| crystal | system | method | transition-state interatomic distance of the Al–P bond made in the reaction [angstrom] | transition-state interatomic distance of the C–In bond made in the reaction [angstrom] | TS bond length of the Al–C bond that is cleaved [angstrom] | lower-bound estimate of the transition structure's imaginary frequency [cm⁻¹] |
|---|---|---|---|---|---|---|
| clean InP(001)-2×4 with mixed dimers | reaction Al(CH3)3(g) → Al(CH3)2* + CH3* (dissociative adsorption; Al(CH3)2 goes to the P atom and CH3 to the In atom) at the two atoms of one dimer (bare In and bare P), 2.77 nm² cell | r2SCAN+rVV10 | 2.32 | 2.23 | 2.81 | 30 |